Q: What does Boltzmann equation in r2SCAN+U give for Ni3O4 in No. 65?
A: The mean relative phonon linewidth at room temperature (r2SCAN+U) is 1.1 %.

Task: estimate the DFT (r2SCAN) result for ScTiN2 in P4/mmm.
Answer: volumetric mass density 4.86 g/cc, formation energy ΔEcp relative to the most competing phases 38 meV atom⁻¹, E_coh per atom 6.59 eV atom⁻¹ and Fermi-level density of states 0.28 per eV per atom

Q: What does DFT (r2SCAN) give for Be5HgI12 in No. 1?
A: The heat of formation is -0.61 eV atom⁻¹.

Q: What does DFT (r2SCAN) give for WP (10-10) in No. 194?
A: The work function Φ is 4.81 eV.

Q: What does DFT (r2SCAN) give for Te2Se (100) in No. 5?
A: The surface energy per unit area is 0.11 J/m^2.

Q: What does DFT (r2SCAN) give for Ta2CaO4 in No. 57 (temperature: 300)?
A: The highest principal lattice thermal conductivity (LTC) at room temperature from an r2SCAN phonon BTE calculation is 47.07 W/m·K, the κL (avg., isotopically pure, 300 K, r2SCAN-BTE) is 35.43 W/m·K, the proportion of heat-carrying phonon scattering due to four-phonon interactions in an r2SCAN BTE calculation at room temperature is 3.0 %, the mean free path above which phonons carry half of the heat at room temperature (Boltzmann transport, r²SCAN) is 96.6 nm, the κL along a at room temperature (BTE, r2SCAN) is 46.33 W/m·K and the lattice contribution to the thermal conductivity along b at room temperature (Boltzmann transport, r2SCAN meta-GGA) is 11.03 W/m·K.

Q: What does DFT (r2SCAN) give for MgAg6Ge2O6 in No. 162?
A: The average volume per atom is 13.0 Å³ per atom.

Task: estimate the r2SCAN+rVV10 result for TlKTe in No. 62.
Answer: average volume per atom 36.1 Å³ per atom

Q: What does DFT (r2SCAN) give for FeTaAs in No. 216?
A: The average volume per atom is 15.1 Å³ per atom.

Task: estimate the r2SCANh result for Cu2CdTiTe4 in P-42m.
Answer: net spin moment 0.00 μ_B/atom

Q: What does DFT (r2SCAN) give for Zn3MgO4 in No. 156 (temperature: 300, grain: 20)?
A: The lattice thermal conductivity κL in the c direction at room temperature from the phonon BTE with the r2SCAN functional is 25.75 W/m·K.

Q: What does isotropic Eliashberg theory in r2SCAN give for NbTi2CN2 in No. 164?
A: The Tc (isotropic Migdal–Eliashberg) is 5.5 K.

Task: estimate the DFT (r2SCAN) result for Be4Sr2BaSi4B4O21 in No. 31.
Answer: B0 73 GPa

Q: What does DFT (r2SCAN) give for CuNi3Si4 (011) in No. 6 (ISPIN = 1)?
A: The surface energy per unit area is 1.47 J/m^2.

Task: estimate the Meep, on r2SCAN result for AuSi in Pmma.
Answer: wire-grid extinction ratio (ER) at λ = 365 nm 34.7 dB and wire-grid transmittance T at λ = 365 nm 63 %

Task: estimate the phonons at Γ and the response to a field (r2SCAN) result for NbTaRaSe4 in No. 57 (temperature: 600, bands: hse06, carriers: holes, doping: 19).
Answer: static permittivity entered in the AMSET transport calculation 15.3 and effective polar optical phonon energy ħω_po 12 meV